Computed values

Compound  Space group  Theory  Remark  Result
AlCu$_3$Ag$_2$  P2/m  GGA-PBEsol  -  lowest ω$_{opt}$(Γ) (< 0 if imaginary) 61.44 cm^-1
CrMo$_2$VN$_4$  P$\bar{6}$m2  MACE-MPA-0 (machine-learned potential)  -  lowest ω$_{opt}$(Γ) (< 0 if imaginary) 105.6 cm^-1
Al$_3$Pd$_2$IrY$_3$  P$\bar{6}$2m  GGA-PBEsol  -  lowest ω$_{opt}$(Γ) (< 0 if imaginary) 89.23 cm^-1
Rh$_2$B  Pnnm  PET-MAD-S 1.6 (machine-learned potential)  doubtful: it relaxed to a cell whose proportions differ from the given one's by over 8%  lowest ω$_{opt}$(Γ) (< 0 if imaginary) 109.8 cm^-1
Pt$_2$HfMgSr  I$\bar{4}$m2  GGA-PBEsol  -  lowest ω$_{opt}$(Γ) (< 0 if imaginary) 93.43 cm^-1
Cu$_2$V  I4/mmm  PET-OMat-S (machine-learned potential)  -  lowest ω$_{opt}$(Γ) (< 0 if imaginary) 151.2 cm^-1
GaIn$_4$Ti$_5$  P4/mmm  GGA-PBEsol  -  lowest ω$_{opt}$(Γ) (< 0 if imaginary) 54.20 cm^-1
CuYO$_3$  Pbcm  GGA-PBEsol  -  lowest ω$_{opt}$(Γ) (< 0 if imaginary) 83.26 cm^-1
Zn$_4$HgSTe$_4$  R3m  PET-OMat-S (machine-learned potential)  -  lowest ω$_{opt}$(Γ) (< 0 if imaginary) 17.99 cm^-1
Rb2PoCl6  I4/m  GGA-PBEsol  -  lowest ω$_{opt}$(Γ) (< 0 if imaginary) 23.68 cm^-1; direction-averaged optical dielectric constant 3.248; n$_{avg}$ (long-wavelength limit, mean over directions) 1.802; birefringence (n$_e$ − n$_o$) -0.003
Zn$_2$Hg$_2$CdTe$_5$  I$\bar{4}$m2  GGA-PBEsol  -  lowest ω$_{opt}$(Γ) (< 0 if imaginary) 19.67 cm^-1
In$_4$S$_3$Se$_3$  C2  GGA-PBEsol  -  lowest ω$_{opt}$(Γ) (< 0 if imaginary) 49.12 cm^-1
Co4Ni8Cu  C2/m  EAM (force field)  -  lowest ω$_{opt}$(Γ) (< 0 if imaginary) 83.55 cm^-1
GaFeMn$_2$  F$\bar{4}$3m  GGA-PBEsol  doubtful  lowest ω$_{opt}$(Γ) (< 0 if imaginary) 196.8 cm^-1
YBiSe  P4/nmm  GGA-PBEsol  -  lowest ω$_{opt}$(Γ) (< 0 if imaginary) 35.23 cm^-1
PdPtGe  P3m1  SevenNet-l3i5 (machine-learned potential)  doubtful: it relaxed to a cell whose proportions differ from the given one's by over 8%  lowest ω$_{opt}$(Γ) (< 0 if imaginary) 54.81 cm^-1
NiPdCo$_4$  P3m1  EAM (force field)  -  lowest ω$_{opt}$(Γ) (< 0 if imaginary) 56.71 cm^-1
PdFr$_2$H$_6$  Fm$\bar{3}$m  PET-MAD-S 1.6 (machine-learned potential)  -  lowest ω$_{opt}$(Γ) (< 0 if imaginary) 48.59 cm^-1
CuBaO$_4$  P$\bar{1}$  WC  -  lowest ω$_{opt}$(Γ) (< 0 if imaginary) 86.68 cm^-1
Al2GeSe  I-42d  PET-OMAD-S+D3(BJ) (machine-learned potential)  -  lowest ω$_{opt}$(Γ) (< 0 if imaginary) 67.37 cm^-1
CsMo3Te3  P63/m  GGA-PBEsol  -  lowest ω$_{opt}$(Γ) (< 0 if imaginary) 38.03 cm^-1
CrW$_2$V$_5$  I4/mmm  MACE-MPA-0 (machine-learned potential)  -  lowest ω$_{opt}$(Γ) (< 0 if imaginary) 145.7 cm^-1
Al$_2$GaPdLa  Imm2  PET-MAD-S 1.6 (machine-learned potential)  -  lowest ω$_{opt}$(Γ) (< 0 if imaginary) 73.62 cm^-1
Pd$_2$Pt$_2$Co  I4/mmm  EAM (force field)  -  lowest ω$_{opt}$(Γ) (< 0 if imaginary) 69.47 cm^-1